Computed values

Calculations on VNiF (space group R3m) with GGA-PBE yield a lattice parameter a of 2.619 Å, a c of 17.67 Å, a mass per unit volume of 6.103 g/cm³, a mean NN distance of 2.211 Å and a shortest interatomic distance of 2.074 Å.

Calculations on S_Se in CdSe4Y2 (space group I4_1/amd) (on 1 of 16 sublattice sites) with GGA-PBEsol yield a lattice parameter a of 8.198 Å, a c of 11.58 Å, a mean dopant–neighbour distance over the 4 closest atoms of 2.689 Å and a volumetric strain based on volume per atom of -0.804 %.

With GGA-PBEsol, we obtain for FeNi3 (space group I4/mmm) a lattice parameter a of 3.484 Å, a c of 6.977 Å, a mass per unit volume of 9.094 g/cm³, a mean NN distance of 2.464 Å and a shortest interatomic distance of 2.464 Å.

With GGA-PBE, we obtain for a (001) film of ZrTiO4 (about 8 Å thick ({001} on the underlying tetragonal axes)) a lattice parameter a of 5.519 Å, a cell parameter along the b axis of 5.535 Å, a mean NN distance of 1.933 Å and a distance between the outermost atomic planes of 6.198 Å.

Calculations on Mo3N4V (space group P-3m1) with GGA-PBEsol yield a lattice parameter a of 2.815 Å and a c of 11.07 Å.

Calculations on sphalerite-type cadmium selenide with r²SCAN yield a lattice parameter a of 6.138 Å, a mass per unit volume of 5.496 g/cm³, a mean NN distance of 2.658 Å and a shortest interatomic distance of 2.658 Å. In experiments on it, a = 6.05 Å (sphalerite, 298 K) and the density is 5.74 g/cm³ (zincblende, 300 K).

Calculations on P_S (site 4 of 6) in MgS6Zn5 (space group P3m1) (on 1 of 18 sublattice sites) with GGA-PBE yield a lattice parameter a of 3.869 Å, a c of 19.19 Å, a mean dopant–neighbour distance over the 4 closest atoms of 2.446 Å and a volumetric strain based on volume per atom of 0.468 %.

Calculations on N substituting for C (next to 6 Ta) in Ta2TiC3 (space group C2/m) (under -0.75% of biaxial strain in the (11-20) plane ({110} on the underlying cubic axes), 1 in 12) with GGA-PBE yield a lattice parameter a of 5.399 Å, a cell parameter along the b axis of 3.152 Å, a c of 7.603 Å, a mean dopant–neighbour distance over the 6 closest atoms of 2.257 Å and a volumetric strain based on volume per atom of -0.072 %.

With GGA-PBEsol, we obtain for B_C in CGeSi2 (space group R3m) (on 1 of 16 sublattice sites) a lattice parameter a of 3.349 Å, a c of 18.20 Å, a mean dopant–neighbour distance over the 4 closest atoms of 2.026 Å and a volumetric strain based on volume per atom of 0.576 %.

Calculations on AlBBiPd6 (space group P-6) with r²SCAN yield a lattice parameter a of 7.065 Å and a c of 3.130 Å.

Calculations on CuSn4 (space group Ccce) with GGA-PBE yield a lattice parameter a of 6.409 Å, a cell parameter along the b axis of 12.05 Å, a c of 6.396 Å, a mass per unit volume of 7.239 g/cm³, a mean NN distance of 2.806 Å and a shortest interatomic distance of 2.806 Å.

With r²SCAN, we obtain for B2 RhAl (space group Pm-3m) a lattice parameter a of 2.977 Å, a mass per unit volume of 8.171 g/cm³, a mean NN distance of 2.579 Å and an average distance from Rh to its 8 nearest neighbors of 2.579 Å. In the lab, RhAl (Pm-3m) shows a = 2.98 Å (CsCl type) and a density of 8.1 g/cm³ (X-ray).